TiNbO₄ (I4̄m2), (100)-oriented surface, d_slab = 7.8 Å
functional: DFT (PBEsol)
work function: 3.8 eV

Li₂CrF₆ (P4₂/mnm), (100)-oriented surface, d_slab = 9.1 Å
functional: DFT (PBEsol)
mean distance to the nearest neighbour: 1.808 Å
distance between the film's outermost nuclei: 9.021 Å
shortest distance between two atoms: 1.705 Å

Mn₂FeSn (Ama2), (100)-oriented surface, d_slab = 6.3 Å
functional: RPBE
density of states within about 0.2 eV of the Fermi level: 0.928 states/eV per atom
spin polarisation near the Fermi level: -30.29 %
largest spin moment on one atom: 3.559 μB

Al₄Sb₃As (P4̄3m)
functional: PET-MAD-S 1.6 (machine-learned potential)
formation energy: -0.3 eV per atom